| Formula | Case | Theory | Remark | Result |
|---|---|---|---|---|
| Ru(10-15) with adsorbed CCCCC | - | optB88-vdW//rev-vdW-DF2 | the same calculation in rev-vdW-DF2 missed its lab check | formation energy ΔEf with respect to gaseous CH4 and H2 6.93 eV |
| surface-bound SiCl3 on IrSi (011) in the b < a < c axis setting, Si-terminated | - | rev-vdW-DF2 | this method missed its lab check; some starts fell apart, so it may be short-lived | formation energy E_f with respect to gaseous HCl, SiH4 and H2 -3.93 eV |
| Ir(C2H4)Cp adsorbed on Ir(211) | - | r²SCAN+rVV10//rev-vdW-DF2 | the same calculation in rev-vdW-DF2 missed its lab check | formation energy referenced to solid Ir and gas-phase CH4 and H2 5.41 eV |
| CHOH adsorbed on the Al/Sc-terminated Al3Sc(111) surface | - | RPBE//rev-vdW-DF2 | the same calculation in rev-vdW-DF2 missed its lab check | formation energy E_f with respect to gaseous CH4, H2O and H2 1.87 eV |
| adsorbed MoNCl3 on β-phase Mo2N(001) with a mixed Mo–N termination | - | rev-vdW-DF2 | this method missed its lab check | formation energy ΔEf with respect to solid molybdenum and gaseous HCl, NH3 and H2 -5.09 eV |
| interstitial H near the interface of amorphous SiO2 on amorphous InGaZnO4 (model 2) | 3.1 Å into the amorphous InGaZnO4 from interface 1, bonded to 1 O at charge +1, bonded to 1 Zn at charge -1, Fermi level at the VBM of amorphous InGaZnO4, against H2 molecules | r2SCAN meta-GGA | one site in one model; its depth differs with its charge; not checked against measurements | E^f (q = -1) 2.97 eV |
| a-InGaZnO (In:Ga:Zn = 4:2:3) with one O atom replaced by F | at an O site originally bonded to Ga at 1.85 Å, In at 2.09 Å, In at 2.14 Å, Fermi level at the conduction band minimum, against ½F2 and ½O2 | r2SCAN meta-GGA | a learned potential made the glass; not checked against measurements; one site in one model; in a larger cell the conduction band may take its electrons | defect formation energy E^f[X^q] for q = -1 0.45 eV |
| self-trapped holes (a peroxide at charge +2) in amorphous In-Ga oxide (In:Ga = 3:1) | mean over sites at the top of the valence band, Fermi level at the conduction band minimum, against the perfect film | r2SCAN meta-GGA | a learned potential made the glass; not checked against measurements, and a related check on crystals missed | defect formation energy E^f[X^q] for q = +2 2.13 eV |
| SiI2OC(CH3)(CHC(CH3)(O)) adsorbed on Ni/Si-terminated NiSi(111) | - | r²SCAN+rVV10//rev-vdW-DF2 | the same calculation in rev-vdW-DF2 missed its lab check; some starts fell apart, so it may be short-lived | formation energy referenced to gas-phase CH4, H2O, SiH4, HI and H2 0.80 eV |
| Rh(211) with adsorbed CH3C(O)O | - | rev-vdW-DF2 | this method missed its lab check | formation energy E_f with respect to gaseous CH4, H2O and H2 1.01 eV |
| O-site F dopant in a-InGaZnO4 (3 K/ps quench) | at an O site originally bonded to Zn at 1.99 Å, In at 2.03 Å, In at 2.05 Å, Fermi level at the conduction band minimum, against ½F2 and ½O2 | HSE06 hybrid DFT | a learned potential made the glass; not checked against measurements; one site in one model; the ion has left its site, so it's more like an interstitial near a neutral vacancy | defect formation energy E^f[X^q] for q = -1 0.25 eV |
| CH3O/Al3Ta(110) (Al-terminated) | - | optB88-vdW//rev-vdW-DF2 | the same calculation in rev-vdW-DF2 missed its lab check | formation energy E_f with respect to gaseous CH4, H2O and H2 -0.57 eV |
| a-InGaZnO (In:Ga:Zn = 2:3:1) with one O atom replaced by Cl | at an O site originally bonded to Ga at 1.84 Å, Ga at 1.87 Å, In at 2.07 Å, Fermi level at the conduction band minimum, against ½Cl2 and ½O2 | HSE06 (relaxed in HSE06) | a learned potential made the glass; not checked against measurements; one site in one model; the ion has left its site, so it's more like an interstitial near a neutral vacancy; includes a lasting rearrangement of the glass; the glass itself moved as HSE06 relaxed it | defect formation energy E^f[X^q] for q = -1 3.32 eV |
| self-trapped holes (a peroxide at charge +2) in amorphous In-Zn oxide (In:Zn = 5:1) | on atoms within a few Å of an O site at the top of the valence band, originally bonded to Zn at 1.90 Å, In at 2.09 Å, In at 2.22 Å, Fermi level at the conduction band minimum, against the perfect film | HSE06 (relaxed in HSE06) | a learned potential made the glass; not checked against measurements, and a related check on crystals missed; one site in one model | defect formation energy E^f[X^q] for q = +2 1.84 eV; defect formation energy E^f[X^q] for q = +1 1.34 eV |
| CH3N(CH2)NH2 adsorbed on W(110) | - | rev-vdW-DF2 | this method missed its lab check | formation energy E_f with respect to gaseous CH4, NH3 and H2 1.37 eV |
| Al(C2H5)3Cl adsorbed on the Al-terminated θ-CuAl2(001) surface | - | RPBE//rev-vdW-DF2 | the same calculation in rev-vdW-DF2 missed its lab check | formation energy ΔEf with respect to solid aluminum and gaseous CH4, HCl and H2 3.50 eV |
| N2_i molecule in a-In-Ga-Zn-O at an In:Ga:Zn atomic ratio of 5:1:3 | at a site beside a void where it rests at charge 0 as an N2 molecule, with N bonded to In at 2.63 Å, and N bonded to Zn at 2.14 Å, Fermi level at the conduction band minimum, against N2 gas | HISS | a learned potential made the glass; not checked against measurements; without dispersion; one site in one model | defect formation energy E^f[X^q] for q = 0 2.04 eV |
| Rh(CH2CHCH2)(CH2CHCH) on Si-terminated RhSi(011) (MnP prototype, axes b < a < c) | - | rev-vdW-DF2 | this method missed its lab check; some starts fell apart, so it may be short-lived | formation energy referenced to solid Rh and gas-phase CH4 and H2 4.91 eV |
| PH2/RuAl(100) (Al-terminated) | - | optB88-vdW//rev-vdW-DF2 | the same calculation in rev-vdW-DF2 missed its lab check | formation energy ΔEf with respect to gaseous PH3 and H2 -1.05 eV |
| cyclo[CH2CH2CHCHCH]* on Co/Si-terminated CoSi(100) | - | RPBE//rev-vdW-DF2 | the same calculation in rev-vdW-DF2 missed its lab check | formation energy ΔEf with respect to gaseous CH4 and H2 5.48 eV |
| Mo(111) with adsorbed BHOH | - | optB88-vdW//rev-vdW-DF2 | the same calculation in rev-vdW-DF2 missed its lab check | formation energy E_f with respect to gaseous BH3, H2O and H2 -2.85 eV |
| interstitial Cl in amorphous In-Ga-O with an In/Ga atomic ratio of 1/2 | at a site where it rests at charge -1 as a chloride ion, with Cl bonded to Ga at 2.38 Å, In at 2.55 Å, In at 2.75 Å, Fermi level at the conduction band minimum, against ½Cl2 | DD-PBE0 | a learned potential made the glass; not checked against measurements; one site in one model; includes a lasting rearrangement of the glass | defect formation energy E^f[X^q] for q = -1 -0.99 eV |
| SiCl2SiCl3/TaSi2(10-12) (Si-terminated) | - | optB88-vdW//rev-vdW-DF2 | the same calculation in rev-vdW-DF2 missed its lab check | formation energy E_f with respect to gaseous HCl, SiH4 and H2 -5.35 eV |
| cyclic CH2CHCHCHCHCH adsorbed on the Co(0001) surface | - | optB88-vdW//rev-vdW-DF2 | the same calculation in rev-vdW-DF2 missed its lab check | formation energy ΔEf with respect to gaseous CH4 and H2 4.92 eV |